Computed values

When Cs4BeAsP [R3m, #160] is calculated with MS2, the ΔH_mix relative to Cs4BeP2 (R-3m) and Cs4BeAs2 (R-3m) is 0.299 meV/atom.